Calculated properties

| Compound | Space group | Theory | Result | observed |
|---|---|---|---|---|
| CaWO4 | I41/a | r²SCAN | mass per unit volume 6.14 g/cc; energy above the convex hull of competing phases -135 meV atom⁻¹; E_coh 6.44 eV/atom | density = 6.06 g/cm³ (scheelite, 298 K) |
| LiRh2Pb | No. 225 | r²SCAN | mass per unit volume 11.33 g/cc; E_coh 4.09 eV/atom; electronic DOS g(EF) 0.338 per eV per atom | - |
| sodium trichloride | No. 7 | r²SCAN | mass per unit volume 1.93 g/cc; energy above the convex hull of competing phases 60 meV atom⁻¹; E_coh 2.29 eV/atom | - |
| SrNi3 | R-3m | GGA-PBEsol | mass per unit volume 6.23 g/cc; electronic DOS g(EF) 1.04 per eV per atom | - |
| Hf2GeO6 | C2/c | r²SCAN | mass per unit volume 9.08 g/cc; energy above the convex hull of competing phases 82 meV atom⁻¹; E_coh 6.81 eV/atom | - |
| HfSiTe | P4/nmm | rev-vdW-DF2 | mass per unit volume 8.43 g/cc; energy above the convex hull of competing phases -29 meV atom⁻¹; electronic DOS g(EF) 0.22 per eV per atom | density = 8.47 g/cm³ (calculated from lattice parameters) |
| GdWB3 | No. 11 | GGA-PBE | mass per unit volume 10.64 g/cc; energy above the convex hull of competing phases -27 meV atom⁻¹; E_coh 6.71 eV/atom; electronic DOS g(EF) 0.28 per eV per atom | - |
| β-alane | - | r²SCAN | mass per unit volume 1.09 g/cc; energy above the convex hull of competing phases 10 meV atom⁻¹; E_coh 2.71 eV/atom | AlH3 (R-3c): density = 1.42 g/cm³, cohesive energy = 2.67 eV per atom |